{"formula": "MnZn2N3 (100) surface", "sg": "Cmc21", "case": "9.4 Å slab", "xc": "r2SCAN+rVV10", "remark": "not the ground state", "ionisation energy [eV]": 4.62}
{"formula": "Ti4V9", "sg": "R-3m", "case": "neutral v_V (14-fold site), in the titanium-rich limit, using a cell of 52 atoms", "xc": "GAM", "remark": "doubtful: it includes the strain energy of another functional's geometry", "ΔEf [eV]": 2.56}
{"formula": "ZrIrPt2", "sg": "P4/mmm", "case": "Nb substituting for Zr, 1 in 8", "xc": "DFT (PBEsol)", "energy of substitution [eV]": 1.21}
{"formula": "Y2RhGa3 (10-10) surface", "sg": "P63/mmc", "case": "4.7 Å slab", "xc": "r2SCAN meta-GGA", "avg. NN distance rNN [Å]": 2.767, "film thickness measured between the outermost atomic centers [Å]": 3.588, "minimum atomic pair distance r_min [Å]": 2.590}
{"formula": "Ti3TaWC5", "sg": "R3m", "xc": "HISS", "DOS near EF (about ±0.4 eV) [states/eV per atom]": 0.211}
{"formula": "La4Ni3CO7", "sg": "Immm", "case": "long dopant–dopant distance", "xc": "MACE-MPA-0 (machine-learned potential)", "pair interaction energy E_int (negative values indicate attraction) [eV]": 0.393}
{"formula": "Pt8In2P", "sg": "Cmmm", "case": "Sn_In, sublattice concentration 1/6", "xc": "HISS", "DOS near EF (about ±0.4 eV) [states/eV per atom]": 0.288}
{"formula": "La5FeAg2 (100) surface", "sg": "Pbam", "case": "9.1 Å slab", "xc": "PET-OMat-S (machine-learned potential)", "surface energy [J/m^2]": 0.43}
{"formula": "Cs2WO2F4", "sg": "C2/m", "xc": "HISS", "calculated energy band gap [eV]": 5.09}
{"formula": "Ga3PAs2 (010) surface", "sg": "Cc", "case": "11.8 Å slab", "xc": "PBEsol+D3(BJ)", "calculated smallest direct gap [eV]": 1.238}
{"formula": "Pt12HfIn7", "sg": "P3m1", "case": "far pair", "xc": "optB86b-vdW", "DOS near EF (about ±0.4 eV) [states/eV per atom]": 0.264}
{"formula": "Ti8Ir2AgAu", "sg": "I4/mmm", "xc": "DFT (PBEsol)", "cell volume per atom [Å^3/atom]": 15.8}
{"formula": "MgCdZn2Se4", "sg": "Cm", "xc": "PET-OMat-S+D3(BJ) (machine-learned potential)", "cell volume per atom [Å^3/atom]": 24.9}
{"formula": "Co2TlSe2", "sg": "I4/mmm", "xc": "DFT (PBEsol)", "magnetic moment per atom [Bohr magnetons per atom]": 0.32}
{"formula": "RuSn3Pb5", "sg": "Amm2", "xc": "r2SCAN meta-GGA", "heat of formation [eV/atom]": 0.08}
{"formula": "Tl2SnF2Cl4", "sg": "C2/m", "xc": "HLE17", "calculated energy band gap [eV]": 3.15}